Calculated properties

With HSE06, we obtain for Ga2Ca2O5 [Ima2, no. 46] (under biaxial strain of +1% in the (001) plane) a calculated direct band gap of 3.775 eV.
Calculations on Al4PAsSb2 [Cm, no. 8] (+3% axial strain in the [001] direction) with evGW0@r2SCAN yield a calculated direct band gap of 1.696 eV.